[ωB97M-V/SMD//B3LYP-D4] second transition state in the aqueous cleavage of the Si-O bond of Si(OH)2-O in the ring Si(OH)2O(Si(OH)2O)3 (a cluster model of SiO2) by water, 3 further explicit waters, in pure water, associative path; at this point: H transfer: Si-O WBO (bond to leaving group) = 0.56, charge of the central Si in Knizia's intrinsic atomic orbital scheme = 1.90 e, partial charge on the leaving oxygen from intrinsic atomic orbital analysis = -1.03 e
[ωB97M-V/SMD//B3LYP-D4] second intermediate in the aqueous cleavage of the Si-O bond of SiF3-OSi(OH)3 (a cluster model of SiO2) by two HF, 3 further explicit waters, etchant at 1 mol/L, its parts already together, associative path; at this point: adduct: Si-O WBO (bond to leaving group) = 0.46, charge of the central Si in Knizia's intrinsic atomic orbital scheme = 2.00 e, partial charge on the leaving oxygen from intrinsic atomic orbital analysis = -0.97 e
[ωB97M-V/SMD//B3LYP-D4] transition state 3 in the aqueous-phase Si–O scission of the SiO2 model cluster Si(OH)3-OSi(OSiH3)3 by HF, 3 further explicit waters, etchant at 1 mol/L, associative path; at this point: Si-O breaks and H transfer: Si-O WBO (bond to leaving group) = 0.38, charge of the central Si in Knizia's intrinsic atomic orbital scheme = 1.91 e, partial charge on the leaving oxygen from intrinsic atomic orbital analysis = -0.92 e
[ωB97M-V/SMD//B3LYP-D4] first transition state in the aqueous cleavage of the Si-O bond of Si(OH)2F-OSiH3 (a cluster model of SiO2) by H2O2 (keeping its O-O bond), 3 further explicit waters, etchant at 1 mol/L, associative path; at this point: Si-O forms and H transfer: Si-O WBO (bond to leaving group) = 0.69, charge of the central Si in Knizia's intrinsic atomic orbital scheme = 1.92 e, partial charge on the leaving oxygen from intrinsic atomic orbital analysis = -1.02 e, Wiberg index of the developing Si···O bond = 0.36